Al4Au5Ca2Pt in Cmmm, #65
functional: r2SCAN
mean distance from Au to its 8 nearest neighbours: 2.743 Å